rev-vdW-DF2 predicts that the reaction Ru(C6H6)(tmm)(g) + 11 O3(g) → Ru(s) + C6H6(g) + 4 CO2(g) + 11 O2(g) + 3 H2O(g) (tmm: trimethylenemethane) (remark: this method missed its lab check, putting depositions too far uphill) has an electronic energy change of the reaction, ΔE of -39.07 eV, a ΔG_rxn (200 °C, each gas at 1 bar) of -43.71 eV, a ΔG_rxn (300 °C, each gas at 1 bar) of -44.72 eV and a ΔG_rxn (400 °C, each gas at 1 bar) of -45.70 eV.
optB88-vdW//rev-vdW-DF2 predicts that the reaction Rh(Me-amd)(CO)2(g) + 13/2 H2O2(g) → Rh(s) + 4 CO2(g) + 2 HCN(g) + 3 H2(g) + 7 H2O(g) (Me-amd: N,N'-dimethylacetamidinate) (remark: this method missed its lab check, putting depositions too far uphill) has an electronic energy change of the reaction, ΔE of -17.24 eV, a ΔG_rxn (200 °C, each gas at 1 bar) of -23.31 eV, a ΔG_rxn (300 °C, each gas at 1 bar) of -24.39 eV and a ΔG_rxn (400 °C, each gas at 1 bar) of -25.46 eV.